Computed values

According to v2-sregTM, tetragonal Au₆PdMg (I4/mmm, #139) (biaxial ε∥ = -2.4%, (001) plane) has an average DOS within approximately ±0.2 eV of the Fermi level of 0.285 states/eV per atom.